DFT results

PBEsol run on monoclinic TiZrSb2 (P2_1, monoclinic), (001) slab, t_film = 11.0 Å finished: work function = 3.92 eV
r2SCAN run on rhombohedral AuPt2Sr4 (R-3m, rhombohedral), (0001) slab, t_film = 8.5 Å finished: work function = 2.54 eV
r2SCAN+D3(BJ)-ATM run on Mg3RuRh2Sn3 (P-62m), (10-10) surface, 19.5 Å film finished: work function = 4.24 eV
HSE12 run on Ge2S3Te, 2D sheet (remark: doubtful: this k-mesh is coarse for a metal) finished: work function = 5.27 eV
r2SCAN run on tetragonal HfCoFeSi2 (I-4m2, tetragonal), (100) slab, t_film = 5.6 Å finished: work function = 4.69 eV
HSE06 run on tetragonal IrTaHf2 (P4/mmm, tetragonal), (110) slab, t_film = 4.6 Å finished: work function = 4.09 eV
r2SCAN+SOC run on monoclinic Ru6Mo (C2/m, monoclinic), (001) slab, t_film = 11.9 Å finished: work function = 4.23 eV
HSE06+D3(BJ) run on rhombohedral ScHCl (R-3m, rhombohedral), 2D sheet, 2-layer (remark: doubtful) finished: work function = 3.42 eV
HSEsol run on SrMg5In2 (Immm), (010) surface, 8.7 Å film finished: work function = 3.46 eV
r2SCAN run on tetragonal Al3Sc5 (I4/mmm, tetragonal), (100) slab, t_film = 4.3 Å finished: work function = 3.14 eV
r2SCAN+SOC run on rhombohedral MoVTaC2 (R3m, rhombohedral), (11-20) slab, t_film = 6.0 Å finished: work function = 3.90 eV
PBEsol run on orthorhombic Ga2Ag3Sc2 (Cmmm, orthorhombic), (100) slab, t_film = 10.3 Å (remark: doubtful: the differences between the cells may be largely numerical noise or rounding) finished: work function = 3.93 eV